Calculated properties

Formula; Symmetry; Method; Density of states within about 0.2 eV of the Fermi level [states/eV per atom]
Mo2NbN3; P-3m1; DFT (PBEsol); 0.582